First-principles data

Compound  Space group  Case  Method  Remark  Result
α-cristobalite SiO2(101) with 4.9 Q3 silanols per nm²  -  etch step (*O)3Si(CH3) + O(g) → (*O)3Si(CH2•) + OH(g) (O• taking H), cell area 1.63 nm²  ωB97M-V//r2SCAN+rVV10  not checked against measurements  binding energy of the reactant on the surface before reaction (negative if bound) -0.15 eV; reaction energy from the separated reactants to the separated products 0.09 eV; energy of the adsorbed products relative to the separated reactants, before desorption -0.33 eV; energy change on desorption of the gaseous product 0.42 eV
W  Im-3m, #229  pulled along [100] under a steady isostatic pressure of 8 GPa, otherwise free to deform, stress and strain zeroed after pressurization  r²SCAN  -  enthalpy per atom at 1% tensile strain relative to zero strain 2.3 meV/atom; enthalpy per atom at 2.5% tensile strain relative to zero strain 13.9 meV/atom; enthalpy per atom at 5% tensile strain relative to zero strain 51.5 meV/atom; enthalpy per atom at 7.5% tensile strain relative to zero strain 107.8 meV/atom; enthalpy per atom at 10% tensile strain relative to zero strain 176.8 meV/atom; enthalpy per atom at 12.5% tensile strain relative to zero strain 250.6 meV/atom